Formula, System, Functional, Remark, Energy relative to AcBbA BcCaB stacking [meV per unit cell], Interlayer spacing between the facing atomic planes [Å]
bilayer of α-In2Se3-type In2S3 (fourfold side down) on α-In2Se3-type In2S3 (fourfold side up) midway between AcBbA BcCaB and AcBbA CaAbC stacking, "+4% equibiaxial strain, bottom-up stacking notation, uppercase anions", r²SCAN+rVV10, not checked against measurements, 28.97, 3.109